First-principles data

1. bond scission of adsorbed SiHCl2 that gives SiCl2* and H* on ruthenium (0001): harmonic transition-state theory on rev-vdW-DF2 (remark: this method missed its lab check on barriers) log10 of the forward rate constant in s⁻¹ (200 °C) 13.0, log10 of the forward rate constant in s⁻¹ (300 °C) 13.1, log10 of the forward rate constant in s⁻¹ (400 °C) 13.1, log10 of the backward rate constant in s⁻¹ (300 °C, per site at unit coverages) 11.8
2. bond scission of adsorbed HN(CH3)2 that gives N(CH3)2* and H* on molybdenum (111): harmonic transition-state theory on RPBE//rev-vdW-DF2 log10 of the forward rate constant in s⁻¹ (200 °C) 6.4, log10 of the forward rate constant in s⁻¹ (300 °C) 7.5, log10 of the forward rate constant in s⁻¹ (400 °C) 8.4, log10 of the backward rate constant in s⁻¹ (300 °C, per site at unit coverages) 4.1, log10 of the reaction probability per collision from the gas (300 °C) -4.0